DFT results

WC predicts that Al2InSi3C3N3 (#157) has an excess enthalpy over a mechanical mixture of P3m1 AlSiCN and P3m1 InSiCN of -13.57 meV atom⁻¹. PBEsol+D3 predicts that AlIn2Si3C3N3 (#157) (remark: doubtful: it includes the strain energy of another functional's geometry) has an excess enthalpy over a mechanical mixture of P3m1 AlSiCN and P3m1 InSiCN of -11.76 meV atom⁻¹.